Computed values

Crystal	System	Functional	Remark	Result
interstitial O near the interface of amorphous Al2O3 on amorphous InGa3Zn2O8	0.2 Å into the amorphous InGa3Zn2O8 from interface 1, bonded to 1 O at charge +2, bonded to 2 Ga + 2 Zn at charge -2	TASK	one site in one model; a metastable level in HSE06; the glass itself may hold the carrier; the defect moves or rebonds away from this site; its depth differs with its charge; the same calculation in HSE06 missed its lab check	Et − Ev (0/-1), a-InGa3Zn2O8 0.33 eV
near-interface C_O plus H in an a-HfO2/a-InGa3Zn2O8 stack	6.8 Å from interface 2 on the amorphous InGa3Zn2O8 side	HISS	one site in one model; one charge is only metastable; the glass itself may hold the carrier; includes a wider rearrangement of the stack; an unsure charge correction; its depth differs with its charge; the same calculation in HSE06 missed its lab check	Et − Ev (+5/+4), a-InGa3Zn2O8 4.48 eV